Calculated properties

m-zirconium(IV) oxide, complex formed by Zr-site Ga and a missing O atom, charge +2, spin 1/2, on the O site with 3 Zr at a mean 2.09 Å, about C1 symmetry, nucleus: Zr with 7 O at 2.04 to 2.28 Å, 4.7 Å from the atom with the most spin | PBEsol on HSE06 geometries (remark: the isotropic part is numerically unsure by about 3 MHz; the isotropic part lacks core polarization) | ⁹¹Zr isotropic hyperfine coupling constant: -2.66 MHz